DFT results

HSE06 on r2SCAN+rVV10 geometries predicts that Pca2₁ Hf$_{0.5}$Zr$_{0.5}$O$_2$ with 6.25% Ca on cation sites, compensated by vacancies on 3.12% of O sites ((111) layer biaxially strained by +2%, one Hf$_{15}$Zr$_{15}$Ca$_2$O$_{62}$ quasirandom cell, no configurational averaging) (remark: not checked against measurements) has a calculated VBM–CBM gap (counting any defect levels) of 5.1 eV.

LDA predicts that (Be, Zr)-codoped w-AlN with Be on 16.7% and Zr on 16.7% of cation sites (no applied stress, one SQS realization with cell contents Al$_{32}$Be$_8$Zr$_8$N$_{48}$) (remark: the same calculation in HSE06 missed its lab check) has a calculated VBM–CBM gap (counting any defect levels) of 2.1 eV.

PBEsol gives yttrium-doped tetragonal ZrO$_2$ (space group P42/nmc) with Y on 12.5% of its cation sites and compensating vacancies on 3.12% of its O sites (no applied stress, one SQS realization with cell contents Zr$_{28}$Y$_4$O$_{62}$) (remark: not checked against measurements) a calculated VBM–CBM gap (counting any defect levels) of 3.9 eV.

DD-PBE0 on r2SCAN+rVV10 geometries gives TiO$_2$:Al,F (rutile, 1 Al_Ti + 1 F_O in 8 f.u.) (lowest-energy config. found, (001) film, ε$_{biaxial}$ = -2%, SG Cm) (remark: not checked against measurements) a calculated VBM–CBM gap of 3.4 eV.

r2SCAN+rVV10 gives wurtzite AlN with B on 8.33% of the cation sites ((0001) film at +2% biaxial strain, one quasi-random Al44B4N48 cell) (remark: the same calculation in HSE06 missed its lab check) a calculated VBM–CBM gap (counting any defect levels) of 4.5 eV.

HSE06 on r2SCAN+rVV10 geometries gives Pca2₁ HfO$_2$ with 6.25% Gd on cation sites, compensated by vacancies on 1.56% of O sites ((111) layer biaxially strained by +3%, one Hf$_{30}$Gd$_2$O$_{63}$ quasirandom cell, no configurational averaging) (remark: not checked against measurements; 4f levels left out) a calculated VBM–CBM gap (counting any defect levels) of 5.1 eV.

r2SCAN+rVV10 gives a TiO$_2$/SiO$_2$ superlattice (rutile phase, (001) stacking) (1 and 1 cation planes in turn, stress-free, space group Cmmm) (remark: not checked against measurements) a calculated VBM–CBM gap of 1.5 eV.

HSE06 on r2SCAN+rVV10 geometries gives the 8-formula-unit SrTiO$_3$ perovskite supercell with 1 Mg substituted for Sr (stress-free, space group Amm2) (remark: not checked against measurements) a calculated VBM–CBM gap of 3.7 eV.